Simulation summary

- the reaction Rh(C2H4)2(Cp)* → Rh(C2H4)(Cp)* + C2H4* on Rh(111) precovered with 5.1 O per nm², 1.57 nm² cell: rev-vdW-DF2 (remark: this method missed its lab check on clean surfaces' barriers; only an estimate, as no saddle converged) E_TS − E_IS, with the adsorbed reactant as initial state 1.47 eV, E_TS(covered) − E_TS(clean), both relative to the gas phase -0.02 eV
- ZnCl2(ads) → ZnCl(ads) + Cl(ads) on Ru(0001) at a Zn precoverage of 15.7 nm⁻², in-plane cell area 1.02 nm²: optB88-vdW//rev-vdW-DF2 (remark: the same calculation in rev-vdW-DF2 missed its lab check on clean surfaces' barriers) E_TS − E_IS, with the adsorbed reactant as initial state 0.04 eV, reverse activation energy relative to the separately adsorbed products 0.14 eV, energy of the activated complex relative to the reactant in the gas phase -0.95 eV
- the reaction Ru(C6H6)(chd)* → Ru(cyclo[CH2CHCHCHCHCH])(C6H6)* + H* on Al-terminated RuAl(100) precovered with 1.9 CH3CH(CH2)CH3 per nm², 1.61 nm² cell, chd: 1,3-cyclohexadiene: r2SCAN+rVV10//rev-vdW-DF2 (remark: the same calculation in rev-vdW-DF2 missed its lab check on clean surfaces' barriers) E_TS − E_IS, with the adsorbed reactant as initial state 0.95 eV, energy of the activated complex relative to the reactant in the gas phase 0.28 eV
- BOC(CH3)(CHC(CH3)(O))* → acac* + B* on the Ir(100) surface, acac: acetylacetonate: r2SCAN+rVV10//rev-vdW-DF2 (remark: the same calculation in rev-vdW-DF2 missed its lab check; the barrier may be too low, as DFT didn't follow the whole path) E_TS − E_IS, with the adsorbed reactant as initial state 1.31 eV